| formula | symmetry | system | method | remark | result |
|---|---|---|---|---|---|
| 3C-SiC | F-43m, No. 216 | aluminum–carbon complex (AlSi–CSi), 3C polytype, charge -1, Cs symmetry, local vibrational mode: the 3rd highest of 4, in a phonon gap | r2SCAN | its lab check passed, but had no case like this | harmonic vibrational frequency shift on substituting ¹³C for the defect's ¹²C -3.3 1/cm |
| the gas-phase oxidative addition RhCl(PF3) + H2S → RhH(SH)Cl(PF3) | - | - | transition-state theory with Eckart tunneling on r2SCAN-D4//ωB97X-D3(BJ) | the same calculation in ωB97M-V missed its lab check on rates; in ωB97M-V at 300 °C it's limited by collisions, so only an upper bound; part of the path wasn't followed, so the barrier may be higher; needs a change of spin, so may be far slower; another path, which needs no crossing of spins, may set the rate; overstated, as the saddle lies below the reactants; may be far slower at low pressure | log10 of the high-pressure rate constant k_∞ (cm³ molecule⁻¹ s⁻¹) on the singlet potential energy surface at T = 100 °C -9.4; log10 of the high-pressure rate constant k_∞ (cm³ molecule⁻¹ s⁻¹) on the singlet potential energy surface at T = 200 °C -9.3; log10 of the high-pressure rate constant k_∞ (cm³ molecule⁻¹ s⁻¹) on the singlet potential energy surface at T = 300 °C -9.3; log10 of the high-pressure rate constant k_∞ (cm³ molecule⁻¹ s⁻¹) on the singlet potential energy surface at T = 400 °C -9.3 |
| reaction SiHCl3* → SiCl3* + H* on Si-terminated IrSi(011) (axes b < a < c) precovered with 3.8 PF3 per nm² | - | 1.57 nm² cell | rev-vdW-DF2 | this method missed its lab check on clean surfaces' barriers | reaction barrier measured from the adsorbed reactant 0.34 eV; E_TS − E(gas-phase reactant) -0.01 eV; transition-state energy relative to that on the clean surface, both referenced to the gas phase 0.43 eV |
| beta-Ga2O3 | C2/m | vanadium (V, which isn't a vacancy) on Ga's site, on the Ga site with 6 O neighbours at a mean 2.00 Å, net spin 1 μB at charge +1 and 2 μB at charge 0 | DD-r2SCAN | such values missed their lab check | energy released on relaxing charge state +1 from the equilibrium geometry of charge state 0 to its own 1.06 eV; electron–phonon coupling strength (Huang–Rhys factor) in charge state +1, from the geometry of charge state 0 17; effective phonon energy ħΩ in charge state +1, along the +1/0 configuration coordinate 58 meV; energy released on relaxing charge state 0 from the equilibrium geometry of charge state +1 to its own 1.09 eV; electron–phonon coupling strength (Huang–Rhys factor) in charge state 0, from the geometry of charge state +1 18; effective phonon energy ħΩ in charge state 0, along the +1/0 configuration coordinate 55 meV |
| monoclinic ZrO₂ | P2₁/c, No. 14 | nitrogen–scandium complex (NO–ScZr), charge -1, spin 1/2, on the O site with 4 Zr at a mean 2.21 Å, about C1 symmetry, nucleus: O with 3 Zr at 2.05 to 2.18 Å, 2.83 Å from the atom with the most spin | r2SCAN on HSE06 geometries | this charge is never the stable one | ¹⁷O quadrupole coupling constant -0.51 MHz; Voronoi spin population of the atom 0.031 electrons |
| intermediate of the gas-phase protolysis Ti(N(CH3)2)3Cp + HI → Ti(N(CH3)2)2CpI + HN(CH3)2 | - | singlet, whose only reacting bonds are the old Ti-N and the new H-N | PW6B95-D3(BJ)//ωB97X-D3(BJ) | not checked against measurements | H − H(separated reactants) at 298 K -109.9 kJ mol⁻¹ |
| (101)-oriented α-cristobalite SiO₂ with a single-silanol surface concentration of 4.9 × 10¹⁴ cm⁻² | - | C atom (in C6H18SbSi2Sn; bonded to 3 H and Si; one of 6 alike) of the adsorbed product of the step O-SnCl* + Sb(SiMe3)3 → O-Sn(Sb(SiMe3)2)* + SiMe3Cl (earlier: SnCl2 binds at O-H and loses Cl as HCl), coverage 0.61 per nm² | r2SCAN ΔSCF on r2SCAN+rVV10 geometries | not checked against measurements; the product may have lower forms | initial-state part of the C 1s shift (relative to C bonded to 3 H and Si in gaseous Sb(SiMe3)3) 0.33 eV |
| K atom inserted into amorphous Ni₅₅W₄₅ | - | relaxed from the largest voids, mean over sites | r2SCAN | a learned potential made the glass | atoms-in-molecules (AIM) charge on K at the saddle of the easiest diffusion jump 0.47 e; Bader atomic volume of K at the saddle point of the lowest-barrier jump 12.6 Å3; K magmom at the transition state of the easiest hop 0 μB; nearest-neighbor distance of K at the saddle point of the lowest-barrier hop 2.42 Å |
| the gas-phase dissociation SeMe(NEt2) → Se(NEt2) + CH3 | - | - | r2SCAN-D4//ωB97X-D3(BJ) | not checked against measurements | BDE(0 K) 1.94 eV |
| fluorinated m-HfO₂(-111), F areal density 18.3 × 10¹⁴ cm⁻² | - | reaction Hf* + 4 F* + 3 CH3OH(g) → Hf vacancy + HfF(OCH3)3(g) + 3 HF(g) at a top Hf atom (originally bonded to 6 F; already out on the surface, 6.3 Å from its lattice site), in a rebuilt form of the surface, 1.31 nm² cell | HSE06-D3(BJ)//r2SCAN+rVV10 | r2SCAN+rVV10 missed its lab check on which materials etch; the surface has many rebuilt forms, and lower ones may exist; the surface is metastable, as it has a lower form | total reaction energy per atom removed 3.64 eV |
| polar orthorhombic (Pca21) Hf₀.₂₅Zr₀.₇₅O₂ with Ca on 6.25% of the cation sites and compensating vacancies on 3.12% of the O sites | - | stress-free, one quasi-random Zr23Hf7Ca2O62 cell | r2SCAN+rVV10 | - | Q_Bader(Ca), mean 1.58 e; Q_Bader(Zr), mean 2.68 e; Q_Bader(Hf), mean 2.72 e; Q_Bader(O), mean -1.35 e |
| gaseous GaCl2(Me-amd) | - | name: dichloro(N,N'-dimethylacetamidinato)gallium | G0W0@ωB97X-D3(BJ)//ωB97X-D3(BJ) | not checked against measurements | binding energy of occupied level 26, counted from the highest, with levels of like energy grouped 30.2 eV |
| a-HfSiO₄ | - | reaction Si-O + HCl → Si-Cl + H-O of one molecule with one Si-O bond, at one 1.65 Å bond picked as typical, with the attacked Si bonded to 4 O, and the leaving O to 1 Si and 2 Hf at angles of 125° and 137° to the bond | r2SCAN on r2SCAN+rVV10 geometries | the same calculation in r2SCAN+rVV10 missed its lab check on reaction energies; a learned potential made the glass; other bonds change too; the search is unsure in glasses with a metal | ΔE_r with respect to the isolated gas molecule and the empty glass host (exothermic if < 0) 1.28 eV |
| β-Si₃N₄(0001) with 6.0 NH₂/nm² and 6.0 NH/nm² | - | band of the N-H stretch of weakly hydrogen-bonded NH2 bonded to Hf and Si (mixed with the antisymmetric N-H stretch of hydrogen-bonded NH2 bonded to Hf and Si; the higher in wavenumber of 2 such; one mode per cell) at the reacting site after the step N-H* + HfI4 → N-HfI3* + HI, 1.5 nm² cell | PBEsol | not checked against measurements; the product may have lower forms | IR band intensity per simulation cell (electric field along the surface normal) 21 km/mol |
| Cu diffusion in bulk Al | - | - | r2SCAN | this method missed its lab check | relative stability of substitutional Cu (energy above the lowest-energy Cu state there) 0.00 eV; ΔE(Cu_Al–V_Al) vs. the lowest-energy Cu configuration there 0.73 eV |
| diamond(111), with one H on each top C atom, after replacing 4.6 H per nm² by F | - | reaction H(surface) + 1/2 F2(g) → F(surface) + 1/2 H2(g), 0.88 nm² cell | rev-vdW-DF2//r2SCAN+rVV10 | r2SCAN+rVV10 missed its lab check on metals | mean differential reaction energy over the range from zero to this coverage -2.06 eV |